Calculated properties

* TmRuGe (Pnma): r2SCAN (remark: 4f moments left out) magnetic moment 0.0 μB per atom
* Li2IrTlH6 (lithium iridium thallium hydride) (R-3, no. 148): r2SCAN+rVV10 magnetic moment 0.0 μB per atom
* SiN (Pbca): r2SCAN magnetic moment 0.0 μB per atom
* rock-salt PbSe (Fm-3m): optB88-vdW magnetic moment 0.0 μB per atom
* SiP2S6 (R3, no. 146): PBE magnetic moment 0.0 μB per atom
* niobium(IV) sulfide (NbS2) (R3m, no. 160): r2SCAN (remark: the magnetic order is undecided) magnetic moment 0.1 μB per atom
* Tc2H (technetium hydride) (P-31m, no. 162): LDA magnetic moment 0.0 μB per atom
* zircon-type lutetium vanadate (I41/amd, no. 141): r2SCAN+rVV10 magnetic moment 0.0 μB per atom
* delafossite copper aluminum dioxide (R-3m, no. 166): vdW-DF-cx magnetic moment 0.0 μB per atom
* PbSb2Te4 (R-3m): r2SCAN+rVV10 magnetic moment 0.0 μB per atom
* LiCdP (lithium cadmium phosphide) (Pnma, no. 62): HSE06 magnetic moment 0.0 μB per atom
* Re3SnAs3P3 (Fmm2): r2SCAN+rVV10 magnetic moment 0.0 μB per atom
* rubidium tribromide (RbBr3) (Pnnm, no. 58): r2SCAN magnetic moment 0.0 μB per atom
* AlSiF7 (Imma, no. 74): r2SCAN magnetic moment 0.0 μB per atom
* scotlandite (lead sulphite): r2SCAN magnetic moment 0.0 μB per atom
* TiBeSi (titanium beryllium silicide) (I41md, no. 109): r2SCAN magnetic moment 0.0 μB per atom